DFT results

[DFT (PBE)] Cu3Rh (R-3m): mass density = 9.614 g/cm3, average nearest-neighbor distance = 2.574 Å, cell parameter a = 2.630 Å, lattice constant c = 25.39 Å, average nearest-neighbor distance at the 12-coordinate Cu site = 2.609 Å
[PET-OMat-S (machine-learned potential)] NiPtAg2Ru4 (P4/mmm) (remark: without LO-TO splitting): highest Γ-point phonon frequency = 249 1/cm
[DFT (PBE)] Ga4Al4N7As (Pm), -0.8% uniaxial strain along [100]: average volume per atom = 12.4 A^3/atom
[MACE-MPA-0 (machine-learned potential)] Li6O2ClBr (P4/mmm), +3.6% uniaxial strain along [001], other dimensions held (remark: without LO-TO splitting): highest Γ-point phonon frequency = 498 1/cm